{"compound": "Co2Se", "space_group": "No. 63", "method": "r2SCAN+SOC", "orbital moments (spins along a, Se) [μB]": 0.006}
{"compound": "Mg2NiIr", "space_group": "No. 123", "system": "193Ir Mössbauer resonance", "method": "r²SCAN", "field gradient's asymmetry (Ir)": 0.02}
{"compound": "MgIr", "space_group": "No. 12", "method": "r²SCAN", "field gradient Vzz (Ir) [×10²¹ V/m²]": 11.1, "field gradient's asymmetry (Ir)": 0.85}
{"compound": "PdTe/InGaAs2(001) contact", "method": "r²SCAN", "interface energy [J/m²]": 0.54}
{"compound": "zinc-blende GeSi", "space_group": "F-43m", "system": "interstitial W", "method": "DD-RSH-CAM", "transition level above valence band (+1/0) [eV]": 0.35, "transition level below conduction band (+1/0) [eV]": 0.65}
{"compound": "Ba2Ca2Sb2S", "space_group": "No. 139", "method": "r2SCAN+SOC", "remark": "The undoped crystal's own electrons and holes change the coefficient by 10 μV/K or more up to 10¹⁸ per cm³ at 900 K, and the second set's often at heavier doping and lower temperature too. Those values hang on the gap, and on giving electrons and holes the same relaxation time. r2SCAN usually makes a gap too narrow. HSE06 gives these bands a gap of 0.88 eV", "undoped carriers of each sign (300 K) [per cm³]": 1e+13}
{"compound": "Sr6InCr(BO3)6", "space_group": "No. 148", "method": "r2SCAN+SOC", "magnetic anisotropy constant [MJ/m³]": 0.0002, "magnetic anisotropy energy [meV per magnetic atom]": 0.0005}
{"compound": "Ni2ZrSnO6", "space_group": "No. 146", "method": "r2SCAN+U", "rms displacement along one axis at 298 K (Ni) [Å]": 0.066, "rms displacement along one axis at 298 K (Zr) [Å]": 0.060, "rms displacement along one axis at 298 K (Sn) [Å]": 0.056, "rms displacement along one axis at 298 K (O) [Å]": 0.072}
{"compound": "Ca4Au2N", "space_group": "I4/mmm", "system": "197Au Mössbauer spectrum", "method": "r²SCAN", "quadrupole splitting (Au) [mm/s]": 0.81, "field gradient Vzz (Au) [×10²¹ V/m²]": 7.68, "field gradient's asymmetry (Au)": 0.00}
{"compound": "Ba5Au2Ga2", "space_group": "No. 64", "system": "197Au Mössbauer resonance", "method": "r²SCAN", "quadrupole splitting (Au) [mm/s]": 1.64, "field gradient Vzz (Au) [×10²¹ V/m²]": 14.7, "field gradient's asymmetry (Au)": 0.55}
{"compound": "Y/AlGaAs2(110) contact", "method": "r2SCAN with HSE06 band edges", "remark": "this method failed a lab check: a barrier's change between two contacts on one III–V crystal; this method failed a lab check: a barrier's change between two nitrides or other such compounds on Si or Ge", "electron barrier [eV]": 0.58}
{"compound": "Nb2FeRu5B2", "space_group": "No. 127", "method": "r2SCAN+SOC", "orbital moments (spins along a, Fe) [μB]": 0.055}